Relaxed structures from a DFT study of Si on As's site at the Ga core of the Lomer edge dislocation in GaAs (F-43m)

They can include metastable forms and reference structures, such as a clean host or a free molecule. Learned potentials proposed many of the starting structures, and made any amorphous part.

The defect in the dipole's cell (As279Ga280Si, charge +1), relaxed in r2SCAN:
560
Lattice="19.9079 -20.1493 -2.0116 19.9108 20.1493 1.9971 0 0 16.0337" pbc="T T T"
Ga 19.956 -18.001 -0.009
As 22.051 -16.565 -0.011
As 18.077 -16.511 -0.009
Ga 24.434 -12.281 -0.011
Ga 20.443 -12.25 -0.009
Ga 16.549 -12.145 -0.007
Ga 12.632 -11.983 -0.006
As 26.512 -10.879 -0.011
As 18.533 -10.754 -0.008
As 22.454 -10.81 -0.011
As 10.613 -10.68 -0.005
As 14.64 -10.683 -0.007
Ga 8.6 -6.706 -0.004
Ga 12.619 -6.713 -0.006
Ga 16.509 -6.571 -0.007
Ga 20.373 -6.478 -0.009
Ga 24.38 -6.467 -0.011
Ga 28.469 -6.372 -0.012
Ga 32.583 -6.37 -0.013
As 10.614 -5.429 -0.005
As 6.716 -5.23 -0.004
As 14.503 -5.232 -0.006
As 18.357 -5.038 -0.008
As 22.318 -5.025 -0.01
As 26.355 -4.971 -0.011
As 34.694 -4.969 -0.013
As 30.525 -4.849 -0.012
Ga 12.438 -1.468 -0.005
Ga 8.804 -1.425 -0.005
Ga 5.648 -0.778 -0.002
Ga 15.739 -0.829 -0.007
Ga 1.561 -0.737 -0.002
Ga 19.702 -0.744 -0.008
Ga 23.728 -0.697 -0.01
Ga 37.331 -0.694 -0.015
Ga 27.818 -0.618 -0.011
Ga 33.234 -0.618 -0.013
As 19.554 -19.401 1.995
Ga 18.294 -15.096 1.995
Ga 22.261 -15.14 1.993
As 20.33 -13.672 1.995
As 24.344 -13.727 1.997
As 16.479 -13.519 1.997
Ga 18.535 -9.363 1.996
Ga 22.457 -9.366 1.994
Ga 26.502 -9.389 1.993
Ga 30.525 -9.391 1.992
Ga 10.611 -9.342 1.999
Ga 14.634 -9.345 2
As 8.599 -8.03 2.005
As 12.627 -8.033 2.005
As 16.578 -7.935 1.998
As 20.471 -7.898 1.996
As 24.464 -7.925 1.993
As 28.51 -7.868 1.993
Ga 10.605 -4.108 1.978
Ga 6.782 -3.894 2.02
Ga 14.422 -3.891 2.009
Ga 18.17 -3.632 1.999
Ga 22.132 -3.596 1.995
Ga 26.221 -3.517 1.993
Ga 34.832 -3.515 1.991
Ga 30.526 -3.356 1.992
As 5.111 -2.199 1.984
As 16.113 -2.211 2.007
As 20.047 -2.145 1.998
As 24.056 -2.115 1.995
As 36.994 -2.113 1.989
As 28.221 -2.02 1.993
As 32.828 -2.019 1.991
Ga 8.188 1.904 1.999
Ga 13.001 1.965 2.048
Ga 4.069 2.106 2
Ga 17.166 2.112 2.005
Ga 21.186 2.149 1.996
Ga 25.126 2.206 1.995
Ga 35.926 2.207 1.989
Ga 28.794 2.679 1.992
Ga 32.262 2.685 1.991
As 10.615 3.147 2.017
As 6.253 3.481 2.014
As 14.977 3.48 1.999
As 19.09 3.588 1.997
As 23.064 3.638 1.995
As 26.77 3.93 1.993
As 34.285 3.935 1.991
As 30.526 4.279 1.992
Ga 8.602 7.727 1.999
Ga 12.633 7.737 2.001
Ga 16.706 7.872 1.997
Ga 20.697 7.899 1.996
Ga 24.591 8.003 1.994
Ga 28.506 8.166 1.993
As 10.616 9.255 2
As 14.631 9.277 1.999
As 18.685 9.339 1.997
As 22.606 9.392 1.994
As 26.499 9.466 1.993
Ga 24.627 13.577 1.994
Ga 16.764 13.687 1.998
Ga 20.769 13.674 1.996
As 18.824 15.127 1.996
As 22.782 15.113 1.995
As 8.791 -2.591 2.072
As 12.415 -2.566 2.091
Ga 19.951 -18.002 4
As 22.044 -16.561 3.999
As 18.074 -16.51 4
Ga 24.431 -12.275 4
Ga 20.442 -12.249 3.999
Ga 16.549 -12.145 4.002
Ga 12.631 -11.982 4.003
As 26.51 -10.876 3.998
As 18.532 -10.753 4.001
As 22.451 -10.807 4
As 10.613 -10.678 4.005
As 14.64 -10.684 4.005
Ga 8.623 -6.687 4.007
Ga 12.599 -6.691 4.007
Ga 16.506 -6.571 4.003
Ga 20.372 -6.476 4
Ga 24.379 -6.466 3.998
Ga 28.468 -6.371 3.996
Ga 32.582 -6.37 3.995
As 10.614 -5.378 4.016
As 6.712 -5.245 4.022
As 14.502 -5.235 4.017
As 18.355 -5.037 4.004
As 22.317 -5.025 4
As 26.355 -4.97 3.997
As 34.694 -4.969 3.995
As 30.524 -4.848 3.996
Ga 9.37 -1.202 4.034
Ga 5.537 -0.827 4.005
Ga 15.68 -0.811 4.012
Ga 1.54 -0.739 4.006
Ga 19.691 -0.739 4.002
Ga 23.726 -0.697 3.999
Ga 37.324 -0.695 3.994
Ga 27.817 -0.618 3.997
Ga 33.232 -0.618 3.995
As 7.724 0.549 4.013
As 13.482 0.548 4.011
As 3.675 0.701 4.004
As 17.551 0.704 4.002
As 21.582 0.749 4
As 25.62 0.819 3.999
As 35.429 0.821 3.993
As 29.287 1.342 3.997
As 31.774 1.349 3.995
Ga 10.625 4.667 4.015
Ga 6.399 4.925 4.008
Ga 14.825 4.927 4.006
Ga 18.879 5.013 4.002
Ga 22.847 5.053 4
Ga 26.678 5.302 3.997
Ga 34.375 5.306 3.995
Ga 30.526 5.577 3.996
As 8.581 6.228 4.007
As 12.655 6.237 4.009
As 16.793 6.419 4.002
As 20.81 6.477 4
As 24.663 6.628 3.998
As 28.514 6.834 3.997
As 32.536 6.836 3.996
Ga 14.641 10.766 4.003
Ga 18.683 10.784 4.001
Ga 22.603 10.785 3.999
Ga 26.503 10.806 4
As 16.678 12.227 4.002
As 20.667 12.25 4
As 24.557 12.211 3.999
As 12.63 12.283 4.003
Ga 22.981 16.525 4.001
Ga 19.014 16.558 4
As 21.097 18.006 3.998
Ga 11.802 -1.175 4.055
As 19.553 -19.401 6.004
Ga 18.294 -15.096 6.005
Ga 22.259 -15.138 6.003
As 20.329 -13.671 6.004
As 24.346 -13.73 6.002
As 16.478 -13.52 6.006
Ga 18.532 -9.361 6.006
Ga 22.454 -9.362 6.003
Ga 26.5 -9.386 6.002
Ga 30.524 -9.389 6
Ga 10.612 -9.338 6.009
Ga 14.629 -9.339 6.008
As 8.603 -8.023 6.012
As 12.624 -8.025 6.012
As 16.576 -7.933 6.009
As 20.469 -7.896 6.005
As 24.462 -7.924 6.002
As 28.51 -7.866 6.001
Ga 10.61 -4.028 6.012
Ga 6.828 -3.862 6.012
Ga 14.387 -3.853 6.01
Ga 18.162 -3.622 6.006
Ga 22.131 -3.594 6.003
Ga 26.22 -3.516 6.001
Ga 34.83 -3.515 5.999
Ga 30.525 -3.356 6
As 8.783 -2.519 6.011
As 12.432 -2.51 6.01
As 5.109 -2.213 6.011
As 16.11 -2.208 6.009
As 20.046 -2.144 6.005
As 24.056 -2.114 6.003
As 36.991 -2.113 5.998
As 28.221 -2.02 6.001
As 32.826 -2.019 5.999
Ga 8.175 1.917 6.017
Ga 13.033 1.936 6.018
Ga 4.053 2.102 6.01
Ga 17.172 2.109 6.007
Ga 21.187 2.149 6.004
Ga 25.126 2.206 6.003
Ga 35.924 2.207 5.997
Ga 28.794 2.679 6.001
Ga 32.262 2.685 6
As 10.612 3.123 6.009
As 6.238 3.477 6.01
As 14.985 3.478 6.007
As 19.092 3.588 6.005
As 23.065 3.637 6.004
As 26.77 3.93 6.001
As 34.284 3.935 5.999
As 30.525 4.278 6
Ga 8.601 7.732 6.009
Ga 12.635 7.739 6.011
Ga 16.706 7.873 6.006
Ga 20.697 7.9 6.004
Ga 24.591 8.003 6.003
Ga 28.508 8.166 6.002
As 10.616 9.256 6.009
As 14.631 9.278 6.008
As 18.686 9.339 6.005
As 22.606 9.393 6.003
As 26.499 9.465 6.005
Ga 24.623 13.571 6.008
Ga 16.764 13.687 6.006
Ga 20.767 13.673 6.004
As 18.823 15.127 6.004
As 22.78 15.111 6.003
Ga 19.951 -18.002 8.009
As 22.044 -16.561 8.008
As 18.074 -16.511 8.009
Ga 24.431 -12.276 8.005
Ga 20.442 -12.249 8.008
Ga 16.548 -12.144 8.01
Ga 12.631 -11.982 8.011
As 26.51 -10.876 8.005
As 18.532 -10.754 8.009
As 22.452 -10.807 8.006
As 10.613 -10.68 8.012
As 14.639 -10.683 8.01
Ga 8.626 -6.678 8.012
Ga 12.596 -6.677 8.011
Ga 16.496 -6.56 8.01
Ga 20.368 -6.474 8.008
Ga 24.378 -6.465 8.006
Ga 28.468 -6.371 8.005
Ga 32.582 -6.37 8.004
As 10.612 -5.367 8.011
As 6.722 -5.227 8.012
As 14.497 -5.22 8.011
As 18.352 -5.034 8.009
As 22.316 -5.024 8.008
As 26.354 -4.97 8.006
As 34.693 -4.969 8.004
As 30.524 -4.848 8.005
Ga 9.386 -1.231 8.012
Ga 11.821 -1.224 8.011
Ga 5.542 -0.819 8.014
Ga 15.672 -0.808 8.009
Ga 1.537 -0.741 8.015
Ga 19.689 -0.738 8.008
Ga 23.725 -0.696 8.007
Ga 37.322 -0.695 8.002
Ga 27.816 -0.618 8.006
Ga 33.231 -0.618 8.004
As 7.74 0.534 8.014
As 13.473 0.539 8.01
As 3.672 0.7 8.015
As 17.55 0.702 8.008
As 21.582 0.748 8.008
As 25.619 0.819 8.007
As 35.428 0.821 8.002
As 29.287 1.342 8.005
As 31.774 1.349 8.004
Ga 10.615 4.651 8.012
Ga 6.402 4.919 8.014
Ga 14.824 4.924 8.01
Ga 18.878 5.012 8.008
Ga 22.846 5.052 8.008
Ga 26.678 5.302 8.006
Ga 34.374 5.306 8.003
Ga 30.526 5.576 8.005
As 8.58 6.225 8.012
As 12.649 6.229 8.011
As 16.791 6.418 8.01
As 20.81 6.476 8.008
As 24.663 6.627 8.007
As 28.515 6.834 8.005
As 32.536 6.836 8.004
Ga 14.643 10.769 8.011
Ga 18.683 10.785 8.01
Ga 22.602 10.784 8.009
Ga 26.509 10.811 8.007
As 16.679 12.228 8.01
As 20.667 12.249 8.008
As 24.556 12.208 8.012
As 12.63 12.284 8.011
Ga 22.972 16.521 8.008
Ga 19.01 16.557 8.009
As 21.09 18.005 8.007
As 19.554 -19.401 10.014
Ga 18.294 -15.097 10.013
Ga 22.261 -15.14 10.014
As 20.33 -13.672 10.013
As 24.344 -13.727 10.007
As 16.479 -13.52 10.014
Ga 18.533 -9.361 10.013
Ga 22.456 -9.365 10.011
Ga 26.501 -9.388 10.01
Ga 30.525 -9.391 10.008
Ga 10.612 -9.338 10.014
Ga 14.629 -9.338 10.013
As 8.603 -8.024 10.013
As 12.623 -8.025 10.01
As 16.577 -7.934 10.011
As 20.47 -7.898 10.011
As 24.463 -7.925 10.01
As 28.51 -7.868 10.009
Ga 10.61 -4.028 10.011
Ga 6.828 -3.862 10.012
Ga 14.387 -3.854 10.011
Ga 18.162 -3.622 10.012
Ga 22.13 -3.594 10.011
Ga 26.22 -3.516 10.01
Ga 34.83 -3.515 10.008
Ga 30.525 -3.356 10.009
As 8.783 -2.519 10.012
As 12.432 -2.51 10.013
As 5.108 -2.214 10.016
As 16.109 -2.207 10.01
As 20.046 -2.144 10.012
As 24.056 -2.114 10.011
As 36.991 -2.113 10.007
As 28.221 -2.02 10.01
As 32.826 -2.019 10.008
Ga 8.175 1.919 10.009
Ga 13.033 1.935 10.003
Ga 4.053 2.102 10.02
Ga 17.171 2.109 10.01
Ga 21.187 2.149 10.011
Ga 25.126 2.206 10.011
Ga 35.924 2.207 10.006
Ga 28.794 2.679 10.009
Ga 32.262 2.685 10.008
As 10.612 3.124 10.015
As 6.238 3.477 10.017
As 14.985 3.478 10.014
As 19.092 3.588 10.013
As 23.065 3.637 10.012
As 26.77 3.93 10.01
As 34.284 3.935 10.008
As 30.525 4.278 10.009
Ga 8.601 7.731 10.016
Ga 12.634 7.739 10.011
Ga 16.706 7.873 10.013
Ga 20.696 7.898 10.012
Ga 24.592 8.004 10.011
Ga 28.508 8.166 10.01
As 10.616 9.256 10.015
As 14.631 9.279 10.013
As 18.686 9.339 10.014
As 22.605 9.39 10.011
As 26.5 9.466 10.01
Ga 24.635 13.584 10.011
Ga 16.764 13.687 10.015
Ga 20.767 13.672 10.013
As 18.822 15.126 10.013
As 22.78 15.11 10.012
Ga 19.955 -18.001 12.018
As 22.05 -16.566 12.018
As 18.077 -16.511 12.017
Ga 24.433 -12.28 12.016
Ga 20.443 -12.249 12.017
Ga 16.55 -12.145 12.017
Ga 12.631 -11.982 12.019
As 26.511 -10.878 12.014
As 18.533 -10.753 12.017
As 22.454 -10.809 12.015
As 10.613 -10.678 12.019
As 14.64 -10.684 12.015
Ga 8.623 -6.687 12.018
Ga 12.599 -6.691 12.014
Ga 16.507 -6.571 12.016
Ga 20.372 -6.477 12.015
Ga 24.379 -6.466 12.014
Ga 28.468 -6.372 12.014
Ga 32.582 -6.37 12.013
As 10.614 -5.378 12.007
As 6.712 -5.245 12.003
As 14.503 -5.236 12.004
As 18.356 -5.038 12.013
As 22.318 -5.025 12.015
As 26.355 -4.971 12.014
As 34.694 -4.969 12.012
As 30.524 -4.848 12.013
Ga 9.371 -1.203 11.99
Ga 11.803 -1.175 11.968
Ga 5.536 -0.829 12.022
Ga 15.679 -0.811 12.007
Ga 1.54 -0.739 12.025
Ga 19.691 -0.739 12.015
Ga 23.726 -0.697 12.015
Ga 37.324 -0.695 12.011
Ga 27.817 -0.618 12.014
Ga 33.232 -0.618 12.012
As 7.723 0.547 12.011
As 13.482 0.549 12.01
As 3.675 0.702 12.026
As 17.551 0.704 12.015
As 21.582 0.749 12.016
As 25.62 0.819 12.016
As 35.429 0.821 12.011
As 29.287 1.342 12.014
As 31.774 1.349 12.013
Ga 10.626 4.667 12.011
Ga 6.4 4.925 12.02
Ga 14.825 4.927 12.014
Ga 18.879 5.013 12.016
Ga 22.847 5.053 12.016
Ga 26.678 5.302 12.014
Ga 34.375 5.306 12.012
Ga 30.526 5.576 12.013
As 8.581 6.227 12.018
As 12.655 6.238 12.013
As 16.793 6.419 12.018
As 20.81 6.476 12.017
As 24.663 6.627 12.014
As 28.515 6.834 12.014
As 32.536 6.835 12.012
Ga 14.641 10.767 12.019
Ga 18.683 10.784 12.018
Ga 22.602 10.784 12.014
Ga 26.509 10.811 12.014
As 16.678 12.227 12.019
As 20.666 12.249 12.017
As 24.556 12.208 12.01
As 12.63 12.283 12.02
Ga 22.971 16.521 12.015
Ga 19.01 16.557 12.018
As 21.09 18.005 12.018
As 12.415 -2.567 13.931
As 19.567 -19.403 14.021
Ga 18.295 -15.096 14.021
Ga 22.262 -15.139 14.02
As 20.331 -13.672 14.02
As 24.351 -13.735 14.019
As 16.479 -13.519 14.022
Ga 18.535 -9.363 14.022
Ga 22.457 -9.366 14.019
Ga 26.502 -9.389 14.018
Ga 30.525 -9.392 14.017
Ga 10.611 -9.342 14.024
Ga 14.634 -9.345 14.02
As 8.599 -8.03 14.019
As 12.627 -8.033 14.016
As 16.578 -7.936 14.021
As 20.471 -7.899 14.02
As 24.464 -7.926 14.019
As 28.511 -7.868 14.018
Ga 10.605 -4.108 14.045
Ga 6.782 -3.894 14.005
Ga 14.423 -3.891 14.012
Ga 18.17 -3.632 14.018
Ga 22.133 -3.596 14.019
Ga 26.221 -3.517 14.018
Ga 34.832 -3.515 14.017
Ga 30.526 -3.356 14.017
As 8.79 -2.591 13.952
As 5.112 -2.199 14.044
As 16.113 -2.211 14.012
As 20.047 -2.145 14.019
As 24.056 -2.115 14.019
As 36.994 -2.113 14.015
As 28.221 -2.02 14.018
As 32.828 -2.02 14.017
Ga 8.182 1.898 14.027
Ga 13 1.968 13.972
Ga 4.07 2.106 14.03
Ga 17.166 2.112 14.012
Ga 21.186 2.149 14.019
Ga 25.126 2.206 14.02
Ga 35.926 2.207 14.015
Ga 28.794 2.679 14.018
Ga 32.262 2.685 14.017
As 10.614 3.145 14.006
As 6.253 3.481 14.013
As 14.977 3.48 14.021
As 19.09 3.589 14.021
As 23.064 3.638 14.02
As 26.77 3.93 14.018
As 34.285 3.934 14.016
As 30.526 4.278 14.017
Ga 8.602 7.727 14.026
Ga 12.634 7.738 14.021
Ga 16.706 7.872 14.022
Ga 20.697 7.9 14.021
Ga 24.591 8.003 14.018
Ga 28.508 8.166 14.018
As 10.615 9.255 14.024
As 14.631 9.277 14.023
As 18.685 9.339 14.023
As 22.606 9.393 14.019
As 26.499 9.465 14.016
Ga 24.623 13.571 14.013
Ga 16.764 13.687 14.023
Ga 20.767 13.673 14.021
As 18.822 15.127 14.022
As 22.78 15.111 14.021
Si 7.816 0.643 16.032
As 13.505 0.63 16.027
As 3.712 0.688 16.031
As 17.57 0.719 16.026
As 21.586 0.75 16.024
As 25.621 0.819 16.024
As 35.434 0.82 16.019
As 29.287 1.342 16.022
As 31.775 1.349 16.021
Ga 10.628 4.656 16.027
Ga 6.407 4.908 16.031
Ga 14.821 4.927 16.027
Ga 18.878 5.013 16.025
Ga 22.846 5.053 16.025
Ga 26.678 5.302 16.022
Ga 34.375 5.306 16.02
Ga 30.526 5.577 16.021
As 8.584 6.221 16.029
As 12.652 6.236 16.028
As 16.791 6.417 16.027
As 20.809 6.476 16.025
As 24.663 6.628 16.023
As 28.514 6.834 16.022
As 32.536 6.836 16.02
Ga 14.641 10.766 16.028
Ga 18.683 10.784 16.027
Ga 22.603 10.785 16.024
Ga 26.503 10.806 16.02
As 16.678 12.227 16.027
As 20.667 12.25 16.025
As 24.557 12.211 16.022
As 12.63 12.283 16.028
Ga 22.981 16.525 16.023
Ga 19.014 16.558 16.027
As 21.097 18.006 16.026
